Simulation summary

Cd₄Te₃Se (P4̄3m) / r2SCAN+rVV10 / D_calc 5.74 g/cm3 / energy relative to the most stable decomposition products 11 meV atom⁻¹ / E_coh per atom 2.50 eV per atom
L1₁-ordered PtCu / r2SCAN meta-GGA / D_calc 15.77 g/cm3 / energy relative to the most stable decomposition products -24 meV atom⁻¹ / E_coh per atom 4.97 eV per atom / density of states at the Fermi level 0.38 per eV per atom [experimental value: PtCu (hongshiite, R-3m): density = 15.75 g/cm³]
LiCu₂Al (Fm3̄m) / r2SCAN meta-GGA / D_calc 5.39 g/cm3 / energy relative to the most stable decomposition products -12 meV atom⁻¹ / E_coh per atom 3.45 eV per atom / density of states at the Fermi level 0.27 per eV per atom
CdSn₂I₆ (C2/m) / r2SCAN+rVV10 / D_calc 5.25 g/cm3 / energy relative to the most stable decomposition products 7 meV atom⁻¹ / E_coh per atom 2.46 eV per atom
Mg6MnO8 (Fm-3m) / r2SCAN+U / D_calc 3.73 g/cm3 / energy relative to the most stable decomposition products -13 meV atom⁻¹
Zr₂Rh₆B (Fm3̄m) / r2SCAN meta-GGA / D_calc 10.46 g/cm3 / energy relative to the most stable decomposition products -110 meV atom⁻¹ / E_coh per atom 6.46 eV per atom / density of states at the Fermi level 0.66 per eV per atom
BiTe₅ (Cmcm) / rev-vdW-DF2 / D_calc 7.09 g/cm3 / energy relative to the most stable decomposition products 61 meV atom⁻¹ / density of states at the Fermi level 0.52 per eV per atom
InAsTe (Pnma) / rev-vdW-DF2 / D_calc 5.82 g/cm3 / energy relative to the most stable decomposition products 54 meV atom⁻¹ [experimental value: InAsTe (cubic): density = 6.1 g/cm³ (calculated from lattice parameter, X-ray diffraction)]
Fe7GaAl4 (P-3m1) / r2SCAN meta-GGA / D_calc 6.27 g/cm3 / energy relative to the most stable decomposition products 48 meV atom⁻¹ / E_coh per atom 4.33 eV per atom / density of states at the Fermi level 0.66 per eV per atom
LuCuZnTe₃ (R3m) / r2SCAN+rVV10 / D_calc 6.96 g/cm3 / energy relative to the most stable decomposition products 31 meV atom⁻¹ / E_coh per atom 3.80 eV per atom
Mg₅Ag₅Sb (P3m1) / r2SCAN+rVV10 / D_calc 6.13 g/cm3 / energy relative to the most stable decomposition products 67 meV atom⁻¹ / E_coh per atom 2.70 eV per atom / density of states at the Fermi level 0.21 per eV per atom
CsGd₂CuS₄ (Cmcm) / r2SCAN+rVV10 / D_calc 5.43 g/cm3 / energy relative to the most stable decomposition products -23 meV atom⁻¹ / E_coh per atom 5.13 eV per atom